{"formula": "Sc2Pd2Sn", "sg": "P4/mbm", "case": "(100) surface, 7.5 Å film", "xc": "PBEsol", "specific surface energy [J/m^2]": 1.5}
{"formula": "RbK2H2F", "sg": "No. 139", "case": "(110) slab, 11.2 Å slab", "xc": "PBEsol", "specific surface energy [J/m^2]": 0.2}
{"formula": "In2AlSb3", "sg": "Pmmn", "case": "(100) surface, 7.5 Å film", "xc": "LDA", "remark": "doubtful: it includes the strain energy of another functional's geometry", "specific surface energy [J/m^2]": 0.6}
{"formula": "Sr6S5Se", "sg": "No. 12", "case": "(010) slab, 6.4 Å slab", "xc": "PBEsol", "specific surface energy [J/m^2]": 1.0}
{"formula": "HfZrAsP", "sg": "No. 160", "case": "(11-20) slab, 3.7 Å slab", "xc": "LDA", "remark": "doubtful: it includes the strain energy of another functional's geometry", "specific surface energy [J/m^2]": 1.8}
{"formula": "Ti2Nb2CN3", "sg": "No. 123", "case": "(110) slab, 4.3 Å slab", "xc": "SOGGA", "remark": "doubtful: it includes the strain energy of another functional's geometry", "specific surface energy [J/m^2]": 1.7}
{"formula": "Ga4N3As", "sg": "No. 8", "case": "(010) slab, 8.4 Å slab", "xc": "PBEsol", "specific surface energy [J/m^2]": 0.6}
{"formula": "MnPt5", "sg": "No. 65", "case": "(100) slab, 7.7 Å slab", "xc": "LDA", "remark": "doubtful: it includes the strain energy of another functional's geometry", "specific surface energy [J/m^2]": 2.7}